Calculated properties

r2SCAN+rVV10 gives Ce3 K3 S8 Zr1 (#166) an electron DOS mass m_de of 0.71 mₑ, an effective density of states for electrons at T = 300 K of 1.5e+19 cm^-3, an energy of the next same-spin conduction band above the lowest conduction band of 0.24 eV, a ΔE from CBM to opposite-spin CBM of 0.03 eV, a valence band DOS mass of 17 mₑ and an effective valence band density of states (300 K) of 1.8e+21 cm^-3. DFT-r2SCAN gives Mo2 Ni3 Si1 (#194) a ΔE_f of -0.3 eV atom⁻¹.